According to r2SCAN+U, Li2MnF4(001) surface in No. 91 has a surface energy of 0.54 J/m2.